Computed values

Task: estimate the rev-vdW-DF2//r²SCAN+rVV10 result for aniline adsorbed on GaN(10-10), with one F on each top Ga and one H on each top N (coverage 1.01 per nm², intact) (remark: not checked against measurements).
Answer: ΔE_ads (negative means binding) -0.81 eV

Q: What does rev-vdW-DF2 give for NO(ads) on Ti5Si3(0001) with Si/Ti termination (remark: this method missed its lab check; the program warned about an electronic state)?
A: The binding energy to the surface (negative if bound) is -4.75 eV and the E_f [NH3(g)/H2O(g)/H2(g) reference] is -0.54 eV.

Task: estimate the HSE06-D3//r²SCAN+rVV10 result for acetic acid adsorbed on Si(111), with one F on each top Si atom (coverage 0.87 per nm², intact) (remark: not checked against measurements; an idealized termination).
Answer: ΔE_ads (negative means binding) -0.51 eV

Task: estimate the optB88-vdW//rev-vdW-DF2 result for Mo(N(CH3)2)4 adsorbed on the Mo(321) surface carrying 7.2 preadsorbed C atoms per nm² (1.67 nm² cell) (remark: the same calculation in rev-vdW-DF2 missed its lab check on clean surfaces; the surface itself rearranges; an adsorbed state may be short-lived).
Answer: binding energy to the surface (negative if bound) -4.65 eV

Q: What does HSE06-D3//r²SCAN+rVV10 give for NO adsorbed on bare MgO(100) (coverage 0.71 per nm², intact) (remark: not checked against measurements)?
A: The ΔE_ads (negative means binding) is -0.24 eV.

Task: estimate the vdW-DF2 result for Ta(NtBu)(NEt2)3 adsorbed on bare Pd(111) (coverage 0.61 per nm², intact) (remark: the same calculation in r2SCAN+rVV10 missed its lab check).
Answer: ΔE_ads (negative means binding) -0.98 eV

Task: estimate the optB88-vdW//rev-vdW-DF2 result for H2O on Ru(0001) precovered with C10H14 (p-cymene) at 0.6 per nm² (1.59 nm² cell, cymene: p-cymene) (remark: the same calculation in rev-vdW-DF2 missed its lab check on clean surfaces).
Answer: binding energy to the surface (negative if bound) -0.55 eV

Q: What does r²SCAN+rVV10//rev-vdW-DF2 give for Al(hfac)Cl2 adsorbed on Al/Cu-terminated η2-CuAl(001) (axes b < c < a) (hfac: hexafluoroacetylacetonate) (remark: the same calculation in rev-vdW-DF2 missed its lab check)?
A: The binding energy to the surface (negative if bound) is -3.35 eV and the E_f vs. Al(s), HCl(g), H2O(g), CH4(g), HF(g) and H2(g) is 3.02 eV.

Q: What does optB88-vdW//rev-vdW-DF2 give for Al(CH3)3 on Rh(111) with 1.3 hfac nm⁻² preadsorbed (1.57 nm² cell, hfac: hexafluoroacetylacetonate) (remark: the same calculation in rev-vdW-DF2 missed its lab check on clean surfaces; an adsorbed state may be short-lived)?
A: The binding energy to the surface (negative if bound) is -2.38 eV.

Task: estimate the RPBE//rev-vdW-DF2 result for AlCpI2 adsorbed on Al-terminated Ni2Al3(10-11) (remark: the same calculation in rev-vdW-DF2 missed its lab check; an adsorbate's ring lies on the surface, and has nearly left its metal; some starts fell apart, so it may be short-lived).
Answer: binding energy to the surface (negative if bound) -1.32 eV and ΔE_form (ref. Al(s), CH4(g), HI(g), H2(g)) 3.30 eV

Task: estimate the rev-vdW-DF2//r²SCAN+rVV10 result for Hf(NMe2)4 adsorbed on β-Si3N4(0001) with 6.0 Cl and 6.0 NH per nm² (coverage 0.67 per nm², intact) (remark: not checked against measurements).
Answer: ΔE_ads (negative means binding) -0.49 eV

Task: estimate the RPBE-D3//r²SCAN+rVV10 result for HBr adsorbed on AlN(0001), with OH on three in four of the top Al atoms and H2O on the rest (coverage 1.00 per nm², intact) (remark: not checked against measurements; the slab has an unscreened polarization field; the surface is metastable, as it has a lower form; at best metastable, as a reacted form is lower in r2SCAN+rVV10).
Answer: ΔE_ads (negative means binding) -0.21 eV

Task: estimate the r²SCAN+rVV10//rev-vdW-DF2 result for PF3 adsorbed on Ni/Si-terminated NiSi(010) (axes b < a < c) (remark: the same calculation in rev-vdW-DF2 missed its lab check).
Answer: binding energy to the surface (negative if bound) -1.32 eV and E_f [HF(g)/PH3(g)/H2(g) reference] -2.72 eV

Task: estimate the HSE06-D3//r²SCAN+rVV10 result for RuCp2 adsorbed on hydroxylated α-Al2O3(0001), with 5.1 terminal OH and 5.1 bridging OH per nm² (coverage 0.73 per nm², intact) (remark: not checked against measurements; a bond of the surface opens).
Answer: ΔE_ads (negative means binding) -1.02 eV

Q: What does HSE06-D3//r²SCAN+rVV10 give for Cl2 on clean In0.5Ga0.5As(110) (coverage 0.69 per nm², intact) (remark: the same calculation in r2SCAN+rVV10 missed its lab check; the alloy is an ordered stand-in; at best metastable, as a reacted form is lower in r2SCAN+rVV10)?
A: The ΔE_ads (negative means binding) is -0.54 eV.

Task: estimate the rev-vdW-DF2 result for SiH4 adsorbed on Co/Si-terminated CoSi(100) precovered with 13.7 Si per nm² (1.17 nm² cell) (remark: this method missed its lab check on clean surfaces).
Answer: binding energy to the surface (negative if bound) -0.27 eV

Task: estimate the HSE06-D3//r²SCAN+rVV10 result for EtOH adsorbed on bare zinc-blende ZnS(110) (coverage 0.82 per nm², intact) (remark: the same calculation in r2SCAN+rVV10 missed its lab check).
Answer: ΔE_ads (negative means binding) -1.05 eV

Task: estimate the RPBE result for NH2(ads) on clean Ag(111) (coverage 0.87 per nm², intact) (remark: the same calculation in r2SCAN+rVV10 missed its lab check).
Answer: ΔE_ads (negative means binding) -1.43 eV

Q: What does RPBE//rev-vdW-DF2 give for I* on Ni-terminated delta-Ni2Si(100), axes b < a < c, pre-covered by 2.9 CH2CHCH2*/nm² (1.05 nm² cell) (remark: the same calculation in rev-vdW-DF2 missed its lab check on clean surfaces; the layer rearranges into a higher form than its reference, and a lower one may exist)?
A: The binding energy to the surface (negative if bound) is -1.85 eV and the ΔΔE_ads vs. clean surface (positive = weaker binding) is 0.69 eV.

Q: What does rev-vdW-DF2 give for AlH(CH3)2 on Cp-covered NiAl(110) (mixed Al/Ni termination, initially 3.7 Cp ligands per nm²) (1.64 nm² cell) (remark: this method missed its lab check on clean surfaces; the layer rearranges into a higher form than its reference, and a lower one may exist)?
A: The binding energy to the surface (negative if bound) is -1.30 eV.

Task: estimate the rev-vdW-DF2 result for CF2 on the clean (001) surface of tetragonal β-Mo2N-type W2N (coverage 0.68 per nm², intact) (remark: the same calculation in r2SCAN+rVV10 missed its lab check; the surface is metastable, as it has a lower form; at best metastable, as a reacted form is lower in r2SCAN+rVV10).
Answer: ΔE_ads (negative means binding) -2.84 eV

Task: estimate the ωB97M-V//r²SCAN+rVV10 result for adsorbed TaCl5 on fluorinated bixbyite-phase In2O3(111) with a bridging F density of 3.4 nm⁻² (coverage 0.56 per nm², intact) (remark: not checked against measurements; a bond of the surface opens).
Answer: ΔE_ads (negative means binding) -2.40 eV

Q: What does r²SCAN+rVV10//rev-vdW-DF2 give for SiH4/C54-TiSi2(111) (Si termination, C6H6 precoverage 1.7 nm⁻²) (1.82 nm² cell) (remark: the same calculation in rev-vdW-DF2 missed its lab check on clean surfaces; a pose with a barely broken bond is lower; an adsorbed state may be short-lived)?
A: The binding energy to the surface (negative if bound) is -0.20 eV.

Task: estimate the RPBE//rev-vdW-DF2 result for Br_ad on the Al-terminated Al3Ta(110) slab already carrying 8.6 C adatoms per nm² (1.4 nm² cell) (remark: the same calculation in rev-vdW-DF2 missed its lab check on clean surfaces; the surface itself rearranges; the layer rearranges into a lower form than its reference; the layer has a lower arrangement that the search missed; may include a further rebuilding of the surface).
Answer: binding energy to the surface (negative if bound) -3.53 eV